antipolar Pbca-ZrO2 with 12.5% of the host cations replaced by aluminum and 3.12% of the oxygen sites left vacant to compensate, clamped to the polar phase's (001) plane at -2% biaxial strain, in its own lowest orientation, one quasi-random Zr28Al4O62 cell; HSE06 on r²SCAN+rVV10 geometries (remark: not checked against measurements; the polar phase is strongly distorted); energy above the polar Pca2_1 film 24.1 meV per formula unit
polar orthorhombic (Pca21) ZrO2 with In on 6.25% of the cation sites and compensating vacancies on 1.56% of the O sites, clamped to the polar phase's (001) plane at 0% biaxial strain, in its own lowest orientation, one quasi-random Zr30In2O63 cell; GGA-PBEsol (remark: not checked against measurements); energy above the polar Pca2_1 film 0.0 meV per formula unit
scandium-doped tetragonal ZrO2 (space group P42/nmc) with Sc on 12.5% of its cation sites and compensating vacancies on 3.12% of its O sites, clamped to the polar phase's (001) plane at 0% biaxial strain, in its own lowest orientation, one quasi-random Zr28Sc4O62 cell; HSE06 on r²SCAN+rVV10 geometries (remark: the same calculation in r2SCAN+rVV10 missed its lab check); energy above the polar Pca2_1 film -0.3 meV per formula unit
antipolar Pbca-ZrO2 with 6.25% of the host cations replaced by neodymium and 1.56% of the oxygen sites left vacant to compensate, clamped to the polar phase's (001) plane at 0% biaxial strain, in its own lowest orientation, one quasi-random Zr30Nd2O63 cell; HSE06 on r²SCAN+rVV10 geometries (remark: not checked against measurements); energy above the polar Pca2_1 film 0.6 meV per formula unit
antipolar orthorhombic (Pbca) Hf0.5Zr0.5O2 with Ga on 12.5% of the cation sites and compensating vacancies on 3.12% of the O sites, clamped to the polar phase's (001) plane at +2% biaxial strain, in its own lowest orientation, one quasi-random Hf14Zr14Ga4O62 cell; LDA (remark: not checked against measurements; the polar phase is strongly distorted); energy above the polar Pca2_1 film 22.6 meV per formula unit
antipolar Pbca-HfO2 with 6.25% of the host cations replaced by strontium and 3.12% of the oxygen sites left vacant to compensate, clamped to the polar phase's (111) plane at +2% biaxial strain, in its own lowest orientation, one quasi-random Hf30Sr2O62 cell; GGA-PBEsol (remark: not checked against measurements; the polar phase is strongly distorted); energy above the polar Pca2_1 film -8.6 meV per formula unit
monoclinic (P21/c) HfO2 with Nd on 6.25% of the cation sites and compensating vacancies on 1.56% of the O sites, clamped to the polar phase's (001) plane at -2% biaxial strain, in its own lowest orientation, one quasi-random Hf30Nd2O63 cell; HSE06 on r²SCAN+rVV10 geometries (remark: not checked against measurements); energy above the polar Pca2_1 film -30.2 meV per formula unit
antipolar Pbca-HfO2 with 6.25% of the host cations replaced by scandium and 1.56% of the oxygen sites left vacant to compensate, clamped to the polar phase's (111) plane at -2% biaxial strain, in its own lowest orientation, one quasi-random Hf30Sc2O63 cell; r²SCAN+rVV10 (remark: not checked against measurements); energy above the polar Pca2_1 film -24.9 meV per formula unit
monoclinic P21/c Hf0.5Zr0.5O2 with 6.25% cation-site Er doping and 1.56% of O sites vacant for charge compensation, clamped to the polar phase's (111) plane at 0% biaxial strain, in its own lowest orientation, one quasi-random Hf15Zr15Er2O63 cell; r²SCAN (remark: not checked against measurements; the monoclinic phase is strongly distorted); energy above the polar Pca2_1 film 26.7 meV per formula unit
polar orthorhombic (Pca21) Hf0.5Zr0.5O2 with uncompensated vacancies on 1.56% of the O sites, clamped to the polar phase's (001) plane at +2% biaxial strain, in its own lowest orientation, one quasi-random Hf16Zr16O63 cell; HSE06 on r²SCAN+rVV10 geometries (remark: not checked against measurements); energy above the polar Pca2_1 film -9.7 meV per formula unit
antipolar Pbca-ZrO2 with 6.25% of the host cations replaced by barium and 3.12% of the oxygen sites left vacant to compensate, clamped to the polar phase's (001) plane at +2% biaxial strain, in its own lowest orientation, one quasi-random Zr30Ba2O62 cell; r²SCAN (remark: not checked against measurements); energy above the polar Pca2_1 film -30.3 meV per formula unit
calcium-doped tetragonal Hf0.5Zr0.5O2 (space group P42/nmc) with Ca on 6.25% of its cation sites and compensating vacancies on 3.12% of its O sites, clamped to the polar phase's (001) plane at 0% biaxial strain, in its own lowest orientation, one quasi-random Hf15Zr15Ca2O62 cell; r²SCAN (remark: the same calculation in r2SCAN+rVV10 missed its lab check; the tetragonal cell is distorted, and is tetragonal only on average); energy above the polar Pca2_1 film -2.0 meV per formula unit
polar orthorhombic Hf0.5Zr0.5O2 (space group Pca2₁), clamped to the polar phase's (011) plane at +1% biaxial strain, in its own lowest orientation, one quasi-random Hf16Zr16O64 cell; LDA (remark: not checked against measurements); energy above the polar Pca2_1 film 0.0 meV per formula unit
polar orthorhombic (Pca21) ZrO2 with N on 3.12% of the anion sites and compensating vacancies on 1.56% of the O sites, clamped to the polar phase's (111) plane at +2% biaxial strain, in its own lowest orientation, Zr32O61N2 cell; r²SCAN+rVV10 (remark: not checked against measurements); energy above the polar Pca2_1 film 0.0 meV per formula unit
antipolar Pbca-Hf0.5Zr0.5O2 with 3.12% of the host cations replaced by barium and 1.56% of the oxygen sites left vacant to compensate, clamped to the polar phase's (111) plane at +3% biaxial strain, in its own lowest orientation, one quasi-random Zr16Hf15BaO63 cell; GGA-PBEsol (remark: not checked against measurements); energy above the polar Pca2_1 film 2.4 meV per formula unit
lutetium-doped tetragonal Hf0.5Zr0.5O2 (space group P42/nmc) with Lu on 6.25% of its cation sites and compensating vacancies on 1.56% of its O sites, clamped to the polar phase's (001) plane at +2% biaxial strain, in its own lowest orientation, one quasi-random Hf15Zr15Lu2O63 cell; HSE06 on r²SCAN+rVV10 geometries (remark: the same calculation in r2SCAN+rVV10 missed its lab check; the tetragonal cell is distorted, and is tetragonal only on average); energy above the polar Pca2_1 film -40.5 meV per formula unit